DFT results

With HSE06, we obtain for BaAl2Se4 (barium aluminum selenide) (space group No. 66) a theoretical least direct gap of 4.13 eV and a theoretical band gap with spin-orbit coupling of 3.89 eV.
Calculations on Ba2Ge2Te5 (space group No. 33) with HSE06 yield a theoretical least direct gap of 1.43 eV.